DFT results

| Formula | Symmetry | System | Method | Remark | Result | experimental value |
|---|---|---|---|---|---|---|
| 2-MnP4 | - | substitutional lead on the phosphorus site (Pb_P) (site 1 of 4), site fraction 1/24 | GGA-PBE | - | lattice constant a 5.200 Å; lattice constant b 5.886 Å; lattice constant c 5.916 Å; mean distance from the doped site to its 4 nearest neighbours 2.510 Å; change in volume per atom 3.965 % | - |
| ordered Si0.5Ge0.25Sn0.25 | P3m1 | neutral hydrogen at an interstitial site (H_i), 36-atom simulation cell, with respect to the elemental phases | LDA | doubtful: it includes the strain energy of another functional's geometry | defect formation energy 0.6 eV | - |
| Pd(001) surface | - | 7.8 Å slab | PW91 | - | calculated band gap 0.0 eV | bulk Pd (Fm-3m): band gap = 0 eV (a metal, no gap) |
| O6SnSr2Ti | P4mm | - | GGA-PBE | doubtful: it includes the strain energy of another functional's geometry | energy of formation -2.5 eV/atom | - |
| O2Ti(B) | - | (100) surface, 11.7 Å slab | HSE03 | - | ionization energy 8.4 eV | TiO2 (anatase, I41/amd): ionisation energy = 7.3 eV (valence band maximum relative to vacuum) |
| B2 CoAl | Pm-3m | (110) surface, 10.0 Å film | r²SCAN | - | surface energy 2.5 J/m2 | - |
| CdO | - | thin film exposing the (110) face, ≈14 Å thick, Cd → Mg substitution at the outermost Cd sites | HSE06@PBE | - | calculated band gap 1.5 eV | - |
| Cu2NiSn | Cmcm | (001) surface, 6.5 Å film | GGA-PBE | - | surface energy 1.0 J/m2 | - |
| AsNbPTa(010) surface | Pc | 4.8 Å slab | r²SCAN | - | work function 4.6 eV | - |
| AsFeS | P21/c | substitutional tin on the arsenic site (Sn_As), site fraction 1/12 | r²SCAN | doubtful | net spin moment of the cell 1 μB | - |
| pyrite-type AuSb2 | - | substitutional phosphorus on the antimony site (P_Sb), site fraction 1/16 | r²SCAN | - | substitution energy 0.5 eV | - |
| CdMgO6Zn4 | P3 | - | MACE-MPA-0 (machine-learned potential) | - | shear modulus (Hill average) 33.90 GPa; Young's modulus (Hill average) 92.60 GPa; highest zone-centre vibration of the computed cell 528.6 cm⁻¹; energy of mixing from MgZn2O3 and CdZn2O3 in the P31m structure -4.175 meV/atom | - |
| GaNaTe2(101) surface | I4/mcm | 13.0 Å slab | GGA-PBEsol | - | surface energy 0.4 J/m2 | - |
| CdSeSnTe(11-20) surface | R3m | 6.5 Å slab | r²SCAN+SOC | - | ionization energy 5.1 eV | - |
| WPtNi | Imm2 | (010) surface, 5.6 Å film | GGA-PBE | - | work function 4.8 eV | - |
| ordered AlP0.6Sb0.4 | R3m | neutral phosphorus vacancy defect (Vac_P) (site 1 of 3), 40-atom simulation cell, with respect to the elemental phases | WC | doubtful: it includes the strain energy of another functional's geometry | defect formation energy 3.3 eV | - |
| O4PtRh(010) surface | Cmmm | 12.8 Å slab | WC | - | work function 6.8 eV | - |
| SSeSn | Cm | 2D sheet, 2-layer slab | HSE06@PBE | doubtful | ionization energy 6.6 eV | - |
| ZnAsS | Pnma | (010) surface, 3.7 Å film | r²SCAN | - | ionization energy 5.2 eV | - |
| Sr2HfZrO6 | I4/m | N substituting for O (2-fold site), 1 in 18 | GGA-PBE | - | substitution energy 5.6 eV | - |
| NiW(110) surface | P4/mmm | 5.6 Å slab | SevenNet-0 (machine-learned potential) | - | surface energy 3.3 J/m2 | - |
| ordered Sc0.5Al0.5N(110) surface | P4/mmm | 8.7 Å slab | HSEsol | - | electron affinity 1.9 eV | - |
| Al3As2Sb | P3m1 | - | r²SCAN | - | volume 25 Å³/atom | - |
| ordered CdTe0.25Se0.75 | P-43m | - | BLYP+D3(BJ)+SOC | - | energy of mixing from CdTe and CdSe in the F-43m structure 9.023 meV/atom | - |